First-principles data

Calculations on NiPd₂F₆ (space group P6₃/mcm) with r2SCAN+U yield an energy of formation of -1.6 eV/atom.
Calculations on AuCAs (space group P2/m) with r2SCAN+rVV10 yield an energy of formation of 0.0 eV/atom.
Calculations on HoMnPS (space group Cmc2₁) with r2SCAN+rVV10 yield an energy of formation of -1.5 eV/atom.
With DFT-r2SCAN, we obtain for Rh₃B₂ (space group Pmn2₁) (nonmagnetic calculation) an energy of formation of -0.2 eV/atom.